DFT results

Compound  Space group  Theory  Minimum optical phonon frequency ω_min at the Γ point (imaginary modes negative) [cm⁻¹]
Hf3PtS7Te  R3m  MACE-MPA-0 (machine-learned potential)  43.90
Hf2InGa  P4/mmm  HISS  85.83